HSE06 run on 4H-Ag finished: calculated Eg = 0.00 eV [measured: Ag (Fm-3m): band gap 0 eV (a metal, no gap)]
GW (G0W0 from r²SCAN) run on HgGaCl4 (P-1, triclinic) finished: calculated Eg = 5.19 eV
sX-LDA run on AgNCO (P-1, triclinic) finished: calculated Eg = 3.04 eV
rSCAN run on BeMg3S2Se2 (R3m, rhombohedral), -0.75% (10-10) biaxial strain finished: calculated Eg = 3.11 eV
HSE06 run on Ag3Sn2Sb (P4/mmm, tetragonal) finished: calculated Eg = 0.00 eV
PBEsol run on Hf3TiP4 (P-3m1, trigonal) finished: calculated Eg = 0.00 eV
HSE06 run on Pb4Si7C (Pm, monoclinic) finished: calculated Eg = 0.00 eV
QSGW run on pyrite-type GeN2, -1% (001) biaxial strain finished: calculated Eg = 4.84 eV
HSE12s run on Hf2Ti4NiSb (Pm, monoclinic), +1.6% biaxial strain in (100), no Poisson relaxation finished: calculated Eg = 0.00 eV
HSE06 run on FeAlGe (I4mm, tetragonal) finished: calculated Eg = 0.00 eV
SCAN run on BeCd3TeS3 (Amm2, orthorhombic) finished: calculated Eg = 1.48 eV
optB88-vdW run on Sn2Te3 (R-3m, rhombohedral) finished: calculated Eg = 0.00 eV
PBEsol run on Y2ScIrGa3Sn2 (Amm2, orthorhombic) finished: calculated Eg = 0.00 eV
WC run on ScSnF5 (Immm, orthorhombic) finished: calculated Eg = 3.06 eV
OFR2 run on CeAu4ZnGa (I-4m2, tetragonal) finished: calculated Eg = 0.00 eV
PBEsol run on perovskite RbCaH3, +2.4% (001) biaxial strain finished: calculated Eg = 3.05 eV